{"compound": "ScAgGe", "space_group": "P6₃/mmc", "system": "(134̄0) surface plane", "method": "r2SCAN", "surface energy [J/m²]": 0.94}
{"compound": "In₂Te", "space_group": "P3̄m1", "method": "r2SCAN", "shear modulus [GPa]": 10, "Young's modulus [GPa]": 26}
{"compound": "PtSnSe", "space_group": "P2₁3", "method": "r2SCAN+rVV10", "volume [Å³ per atom]": 20.8}
{"compound": "Ti₅N₂", "space_group": "C2/c", "method": "r2SCAN+rVV10", "bulk modulus [GPa]": 187}
{"compound": "ordered ZrSe₁.₅S₁.₅", "space_group": "Pm", "method": "optB86b-vdW", "formation energy [eV per atom]": -1.18}
{"compound": "Tl2Ge2Se5", "space_group": "C2/c", "method": "r2SCAN+rVV10", "bulk modulus [GPa]": 21}
{"compound": "B1 CaTe", "method": "r2SCAN", "net magnetic moment [μB per atom]": 0.00}
{"compound": "Nb₂CBi₂", "space_group": "R3̄m", "system": "(0001) surface plane", "method": "BEEF-vdW, on RPBE's structures", "adsorption energy of H by BEEF-vdW [eV]": 1.12}
{"compound": "BaSr₂O₃", "space_group": "P3̄m1", "method": "r2SCAN+rVV10", "volume [Å³ per atom]": 18.2}
{"compound": "ordered Hf₀.₂₅Zr₀.₇₅O₂", "space_group": "P1", "system": "vanadium incorporated on the Hf sublattice", "method": "the study of a defect in HSE06 (on r2SCAN's structures)", "defect's donor level by HSE06, below the conduction-band bottom [eV]": 3.82, "defect's acceptor level by HSE06, above the valence-band top [eV]": 2.45, "defect's deepest level by HSE06, from the nearer band edge [eV]": 2.45}
{"compound": "Hf₃V₂Ga₆", "space_group": "Pmmn", "method": "r2SCAN", "net magnetic moment [μB per atom]": 0.00}
{"compound": "Sc₃InO₂", "space_group": "Pmmn", "method": "r2SCAN+rVV10", "volume [Å³ per atom]": 17.8}
{"compound": "Bi₈Al₁₆TeSe₃₁", "space_group": "P1", "method": "HSEsol", "formation energy [eV per atom]": -0.83}
{"compound": "Ag₂CuSbS₄", "space_group": "I4̄", "method": "r2SCAN+rVV10", "volume [Å³ per atom]": 22.1}
{"compound": "Ag₂₆MgF₂₇", "space_group": "Fm3̄m", "method": "r2SCAN", "formation energy [eV per atom]": -1.27}
{"compound": "1T-ZrSe₂", "space_group": "P3̄m1", "method": "the RPA on parting layers (on PBEsol's orbitals, with r2SCAN+D4's spacing and relaxation)", "exfoliation energy by the RPA [meV/Å²]": 18.0}